First-principles data

Crystal & Space group & Case & Method & Remark & Result \\
\hline
SiH2OC(CH3)(CHC(CH3)(O))_ads → acac_ads + SiH2_ads on IrSi(011) (Si termination, b < a < c) & - & acac: acetylacetonate & harmonic transition-state theory on rev-vdW-DF2 & this method missed its lab check on barriers; the saddle is mainly another motion than the bond's breaking & log10 of the forward rate constant in s⁻¹ at 200 °C 1.7; log10 of the forward rate constant in s⁻¹ at 300 °C 4.0; log10 of the forward rate constant in s⁻¹ at 400 °C 5.6; common logarithm of the rate constant of the back reaction in s⁻¹ per site, at 300 °C and unit coverages 8.7 \\
amorphous In-Ga-Zn-O (In:Ga:Zn = 3:1:1) & - & In atom (bonded to 6 O; 3.13 Å from the defect) at an O vacancy holding two H (charge +2; as one H on metal and a hydroxyl; the missing O was bonded to 1 In and 3 Zn; nearest metals In at 2.0 Å, Zn at 2.1 Å, Zn at 2.3 Å, Zn at 2.8 Å and Zn at 3.1 Å) & r²SCAN & such values missed their lab check, which had only other elements; a learned potential made the glass & ¹¹⁵In quadrupolar coupling constant C_Q 240 MHz; asymmetry η_Q of the quadrupole coupling tensor 0.58 \\
AlI3* → AlI2* + I* on Al/Co-terminated CoAl(110) & - & - & harmonic transition-state theory on r2SCAN+rVV10//rev-vdW-DF2 & the same calculation in rev-vdW-DF2 missed its lab check on barriers; it probably has a faster way to split; the slab's lower magnetic state isn't used & log10 γ at 300 °C, γ = reaction probability per gas-surface collision 0.0 \\
gaseous SiFBr2 & - & name: dibromofluorosilyl radical & ωB97M-V//ωB97X-D3(BJ) & - & adiabatic ionization energy 7.84 eV \\
zinc blende GeSi & F-43m, no. 216 & Au(Si) defect & r2SCAN with HSE06 band edges & unreliable, as a larger cell changes the relaxation energy greatly & mean phonon energy ħω for hole capture at q = -1 29 meV \\
HN(CH3)2/Ir(111) adsorption system & - & - & detailed balance with unit sticking on rev-vdW-DF2 & this method missed its lab check on binding energies & log10 k_des (s⁻¹) at 200 °C 1.8; log10 k_des (s⁻¹) at 300 °C 4.5; log10 k_des (s⁻¹) at 400 °C 6.3 \\
amorphous Ta2O5 with one added In atom & - & charge: +3, configurational average over supercells & HSE06 on r2SCAN geometries & not checked against measurements; a learned potential made the glass & diffusion barrier for 10 Å of travel starting at the global-minimum site 2.11 eV \\
P substituting for Si at the (101) twin boundary in MnP-type NiSi & - & substituting for Si 1.8 Å from the boundary plane, one solute atom per 1.01 nm² & r²SCAN & not checked against measurements & bulk-to-segregation-site energy difference for the solute, substitutional in bulk NiSi as reference (negative = exothermic segregation) -0.05 eV \\
gaseous SiF3(NHtBu) & - & name: (tert-butylamino)trifluorosilane & ωB97X-D3(BJ) & - & net Hirshfeld charge on the Si atom 0.58 e; Hirshfeld (stockholder) charge of each F atom -0.19 e; Hirshfeld charge on the tert-butylamido ligand 0.00 e \\
gaseous PMe2(SMe) & - & name: (methanethiolato)dimethylphosphine & ωB97M-V//ωB97X-D3(BJ) & the ion is at best metastable & weight of P-centered 3p orbitals in the relaxed anion's excess-electron orbital 57 %; weight of S-centered 3p orbitals in the relaxed anion's excess-electron orbital 32 %; weight of H-centered 1s orbitals in the relaxed anion's excess-electron orbital 6 %; RMS radius of the excess-electron orbital in the relaxed anion 2.3 angstrom \\
single Hf dopant replacing a host atom 3.7 Å under the Rh(100) surface & - & - & BEEF-vdW on rescaled rev-vdW-DF2 geometries & the same calculation in rev-vdW-DF2 missed its lab check on pure metals & substitution energy E_sub (Hf on the Rh site, elemental solid reference states) -2.34 eV \\
GaO(g) + e⁻ → Ga⁻(g) + O(g) & - & - & B2GP-PLYP-D3(BJ)//ωB97X-D3(BJ) & not checked against measurements; an atom's spin-orbit lowering may be too small & thermochemical threshold at 0 K 3.82 eV \\